Simulation summary

crystal; space group; functional; remark; enthalpy of formation [eV/atom]; experiment
LiLuSi2O6; R-3; DFT-LDA; -; -3.2; -
Ta5W3; Cmmm; HSE06 hybrid DFT; doubtful: it includes the strain energy of another functional's geometry; -0.1; -
WSi2C3; P3m1; PET-OMAD-S (machine-learned potential); -; 0.1; -
Hf2TiTe6; R-3; rVV10; -; -0.7; -
CdMg2STe2; C222; SOGGA; -; -0.7; -
Cu2HfP2; P-3m1; r2SCAN meta-GGA; -; -0.7; -
SrAgI6; P-1; DFT-LDA; doubtful: it relaxed to a cell whose proportions differ from the given one's by over 8%; -1.3; -
RbLiZnO2; C2/m; r2SCAN meta-GGA; -; -1.7; -
Zr2TiGeO8; Imm2; r2SCAN meta-GGA; -; -3.1; -
Ba2YTaO6; C2/m; DFT (PBEsol); -; -3.3; -
MgMnCo4Au2N2; I4/mmm; DFT (PBEsol); -; -0.2; -
Sr2FeH6; Fm-3m; DFT-LDA; -; -0.7; -
Ba2CaAl; P4mm; HSE06 hybrid DFT; -; 0.0; -
Mg3Zn3GeO8; C2/m; SevenNet-l3i5 (machine-learned potential); -; -2.0; -
Sc2InGa3N6; P-3m1; GAM; -; -0.1; -
HfSi; Fm-3m; r2SCAN meta-GGA; -; -0.6; HfSi (Pnma): formation enthalpy -142.26 kJ/mol
ordered W0.5Mo0.5Ru; I4/mmm; vdW-DF-cx; -; 0.1; -
MoZr2C3; P3m1; WC; -; 0.0; -
La2Rh4ZnIn5; Cmmm; DFT (PBEsol); -; -0.5; -
TiAgAl5; P4/mmm; r2SCAN meta-GGA; -; -0.1; -
In3SnGe2Sb3; R3; PBEsol+D3(BJ); -; 0.0; -
Sr2Zn2Al; Immm; HSE06 hybrid DFT; -; -0.2; -
ZrIr2In; P4/mmm; r2SCAN meta-GGA; -; -0.6; -
CsO2F2; C2/m; PBEsol+D3(BJ); doubtful: it includes the strain energy of another functional's geometry; -1.1; -